Calculated properties

## gaseous Cu(MeCp)2, name: bis(methylcyclopentadienyl)copper
G0W0@ωB97X-D3(BJ)//ωB97X-D3(BJ) results
remark: not checked against measurements
ionization energy of occupied level 19, counted from the highest, degenerate levels grouped: 12.6 eV
ionization energy of occupied level 20, counted from the highest, degenerate levels grouped: 12.6 eV
ionization energy of occupied level 21, counted from the highest, degenerate levels grouped: 13.1 eV
ionization energy of occupied level 22, counted from the highest, degenerate levels grouped: 13.1 eV
ionization energy of occupied level 23, counted from the highest, degenerate levels grouped: 13.1 eV
ionization energy of occupied level 24, counted from the highest, degenerate levels grouped: 13.1 eV

## gaseous Ru(cod), name: (1,5-cyclooctadiene)ruthenium
G0W0@ωB97X-D3(BJ)//ωB97X-D3(BJ) results
remark: not checked against measurements
ionization energy of occupied level 19, counted from the highest, degenerate levels grouped: 20.9 eV
ionization energy of occupied level 20, counted from the highest, degenerate levels grouped: 21.4 eV
ionization energy of occupied level 21, counted from the highest, degenerate levels grouped: 23.7 eV
ionization energy of occupied level 22, counted from the highest, degenerate levels grouped: 25.2 eV

## gaseous Ir(Me-amd)(C2H4), name: (N,N'-dimethylacetamidinato)(ethylene)iridium
G0W0@ωB97X-D3(BJ)//ωB97X-D3(BJ) results
remark: not checked against measurements
ionization energy of occupied level 19, counted from the highest, degenerate levels grouped: 18.7 eV
ionization energy of occupied level 20, counted from the highest, degenerate levels grouped: 21.3 eV
ionization energy of occupied level 21, counted from the highest, degenerate levels grouped: 23.3 eV
ionization energy of occupied level 22, counted from the highest, degenerate levels grouped: 24.0 eV
ionization energy of occupied level 23, counted from the highest, degenerate levels grouped: 26.7 eV
ionization energy of occupied level 24, counted from the highest, degenerate levels grouped: 29.4 eV

## gaseous Mo(MeCp)(CO)2(NO), name: dicarbonyl(methylcyclopentadienyl)(nitrosyl)molybdenum
G0W0@ωB97X-D3(BJ)//ωB97X-D3(BJ) results
remark: not checked against measurements
ionization energy of occupied level 19, counted from the highest, degenerate levels grouped: 22.0 eV
ionization energy of occupied level 20, counted from the highest, degenerate levels grouped: 23.0 eV
ionization energy of occupied level 21, counted from the highest, degenerate levels grouped: 24.4 eV
ionization energy of occupied level 22, counted from the highest, degenerate levels grouped: 27.5 eV
ionization energy of occupied level 23, counted from the highest, degenerate levels grouped: 34.1 eV
ionization energy of occupied level 24, counted from the highest, degenerate levels grouped: 35.0 eV

## gaseous NbCl4(NHtBu), name: (tert-butylamido)tetrachloroniobium
G0W0@ωB97X-D3(BJ)//ωB97X-D3(BJ) results
remark: not checked against measurements
ionization energy of occupied level 19, counted from the highest, degenerate levels grouped: 17.1 eV
ionization energy of occupied level 20, counted from the highest, degenerate levels grouped: 19.4 eV
ionization energy of occupied level 21, counted from the highest, degenerate levels grouped: 23.1 eV
ionization energy of occupied level 22, counted from the highest, degenerate levels grouped: 24.3 eV
ionization energy of occupied level 23, counted from the highest, degenerate levels grouped: 24.9 eV
ionization energy of occupied level 24, counted from the highest, degenerate levels grouped: 25.0 eV

## gaseous Co(EtCp)2, name: bis(ethylcyclopentadienyl)cobalt
G0W0@ωB97X-D3(BJ)//ωB97X-D3(BJ) results
remark: not checked against measurements
ionization energy of occupied level 19, counted from the highest, degenerate levels grouped: 13.6 eV
ionization energy of occupied level 20, counted from the highest, degenerate levels grouped: 13.7 eV
ionization energy of occupied level 21, counted from the highest, degenerate levels grouped: 13.7 eV
ionization energy of occupied level 22, counted from the highest, degenerate levels grouped: 13.7 eV
ionization energy of occupied level 23, counted from the highest, degenerate levels grouped: 14.4 eV
ionization energy of occupied level 24, counted from the highest, degenerate levels grouped: 15.1 eV

## gaseous Cu(NMe2)2, name: bis(dimethylamido)copper
G0W0@ωB97X-D3(BJ)//ωB97X-D3(BJ) results
remark: not checked against measurements
ionization energy of occupied level 19, counted from the highest, degenerate levels grouped: 15.1 eV
ionization energy of occupied level 20, counted from the highest, degenerate levels grouped: 15.2 eV
ionization energy of occupied level 21, counted from the highest, degenerate levels grouped: 15.5 eV
ionization energy of occupied level 22, counted from the highest, degenerate levels grouped: 15.8 eV
ionization energy of occupied level 23, counted from the highest, degenerate levels grouped: 19.7 eV
ionization energy of occupied level 24, counted from the highest, degenerate levels grouped: 22.6 eV

## gaseous Ru(CO)3(thf), name: tricarbonyl(tetrahydrofuran)ruthenium
G0W0@ωB97X-D3(BJ)//ωB97X-D3(BJ) results
remark: not checked against measurements
ionization energy of occupied level 19, counted from the highest, degenerate levels grouped: 18.0 eV
ionization energy of occupied level 20, counted from the highest, degenerate levels grouped: 18.1 eV
ionization energy of occupied level 21, counted from the highest, degenerate levels grouped: 18.4 eV
ionization energy of occupied level 22, counted from the highest, degenerate levels grouped: 20.8 eV
ionization energy of occupied level 23, counted from the highest, degenerate levels grouped: 20.8 eV
ionization energy of occupied level 24, counted from the highest, degenerate levels grouped: 24.8 eV

## gaseous HfF(NMe2)2, name: bis(dimethylamido)fluorohafnium
G0W0@ωB97X-D3(BJ)//ωB97X-D3(BJ) results
remark: not checked against measurements
ionization energy of occupied level 19, counted from the highest, degenerate levels grouped: 27.2 eV
ionization energy of occupied level 20, counted from the highest, degenerate levels grouped: 34.1 eV
ionization energy of occupied level 21, counted from the highest, degenerate levels grouped: 39.2 eV

## gaseous Ru(acac), name: (acetylacetonato)ruthenium
G0W0@ωB97X-D3(BJ)//ωB97X-D3(BJ) results
remark: not checked against measurements; a ground state's spin is unsure
ionization energy of occupied level 19, counted from the highest, degenerate levels grouped: 22.4 eV
ionization energy of occupied level 20, counted from the highest, degenerate levels grouped: 23.7 eV
ionization energy of occupied level 21, counted from the highest, degenerate levels grouped: 24.4 eV
ionization energy of occupied level 22, counted from the highest, degenerate levels grouped: 31.3 eV

## gaseous In(OAc)2, name: bis(acetato)indium
G0W0@ωB97X-D3(BJ)//ωB97X-D3(BJ) results
remark: not checked against measurements
ionization energy of occupied level 19, counted from the highest, degenerate levels grouped: 24.8 eV
ionization energy of occupied level 20, counted from the highest, degenerate levels grouped: 30.2 eV
ionization energy of occupied level 21, counted from the highest, degenerate levels grouped: 33.2 eV

## gaseous Ir(Me-amd), name: (N,N'-dimethylacetamidinato)iridium
G0W0@ωB97X-D3(BJ)//ωB97X-D3(BJ) results
remark: not checked against measurements
ionization energy of occupied level 19, counted from the highest, degenerate levels grouped: 29.4 eV